Simulation summary

| formula | space group | case | method | calculated bandgap energy [eV] | measured |
|---|---|---|---|---|---|
| anatase hafnia | - | - | WC | 4.34 | HfO2 (monoclinic, P21/c): band gap 5.7 eV |
| trigonal CsSbP$_2$O$_8$ | P$\bar{3}$, no. 147 | +0.8% axial strain in the [0001] direction | r2SCAN meta-GGA | 3.77 | - |
| Al4P3As | Cm | -2.4% uniaxial strain along [010] | DFT (PBEsol) | 1.09 | - |
| trigonal GeSi$_5$ | P3m1, no. 156 | ε$_{biax}$ = +2% in the (0001) plane | GFN1-xTB (tight binding) | 0.39 | - |
| rhombohedral RhMo | R$\bar{3}$m, no. 166 | ε$_{biax}$ = +1% in the (0001) plane | WC | 0.00 | unstrained RhMo (phase not stated): band gap 0 eV (a metal, no gap) |
| Ge3SSe2 | Immm | - | LDA (VWN) | 0.00 | - |
| monoclinic ZnAu$_7$ | P2/m, no. 10 | +1.5% axial strain in the [010] direction | PW91 | 0.00 | - |
| beta-silicon nitride | P6$_3$/m, no. 176 | P63/m before relaxation | DFT (PBEsol) | 4.18 | Si3N4 (amorphous): band gap 5.0 eV (298 K) |
| monoclinic Pt$_4$RuMoSi$_6$ | Pm, no. 6 | shear strain of +1.12% between the [010] and [001] directions | DFT (PBEsol) | 0.00 | - |
| orthorhombic Mo$_2$W | Fmmm, no. 69 | ε$_{biax}$ = -1% in the (100) plane | DFT (PBE) | 0.00 | - |
| rhombohedral CuHP$_2$O$_6$ | R32, no. 155 | - | DFT (PBEsol) | 0.00 | - |
| trigonal MoNbSe$_3$S | P3m1, no. 156 | (0001)-plane biaxial strain: +3%, cell clamped out of plane | DFT-LDA | 0.00 | - |